{"formula": "ordered PtS0.5Se1.5", "sg": "No. 156", "case": "Te_Se center (site 1 of 3), substituted fraction x = 1/12", "xc": "optB88-vdW", "remark": "doubtful: it includes the strain energy of another functional's geometry", "substitution energy E_sub [eV]": 0.24}